DFT results

RaHfS3 (Pnma) by DD-r2SCANH with spin-orbit coupling => DD-r²SCANH E<sub>g</sub>(min. direct) − E<sub>g</sub>(fundamental) 0.00 eV
zircon-type CeSiO<sub>4</sub> by DD-r2SCANH with spin-orbit coupling => DD-r²SCANH E<sub>g</sub>(min. direct) − E<sub>g</sub>(fundamental) 0.06 eV
NaCuSe (No. 129) by DD-r2SCANH with spin-orbit coupling => DD-r²SCANH E<sub>g</sub>(min. direct) − E<sub>g</sub>(fundamental) 0.00 eV
InSbS<sub>4</sub> (No. 10) by DD-r2SCANH with spin-orbit coupling => DD-r²SCANH E<sub>g</sub>(min. direct) − E<sub>g</sub>(fundamental) 0.38 eV
Hg<sub>3</sub>Ga<sub>2</sub>S<sub>6</sub> (No. 5) by DD-r2SCANH with spin-orbit coupling => DD-r²SCANH E<sub>g</sub>(min. direct) − E<sub>g</sub>(fundamental) 0.00 eV
Ba<sub>3</sub>Sr<sub>6</sub>Mg<sub>6</sub>Cu<sub>6</sub>As<sub>4</sub>P<sub>8</sub> (No. 12) by DD-r2SCANH with spin-orbit coupling => DD-r²SCANH E<sub>g</sub>(min. direct) − E<sub>g</sub>(fundamental) 0.61 eV
PdGa<sub>5</sub>Al<sub>3</sub>O<sub>14</sub> (No. 8) by DD-r2SCANH with spin-orbit coupling => DD-r²SCANH E<sub>g</sub>(min. direct) − E<sub>g</sub>(fundamental) 0.11 eV
BaHSi<sub>2</sub>B<sub>2</sub>O<sub>8</sub>F (No. 8) by DD-r2SCANH with spin-orbit coupling => DD-r²SCANH E<sub>g</sub>(min. direct) − E<sub>g</sub>(fundamental) 0.00 eV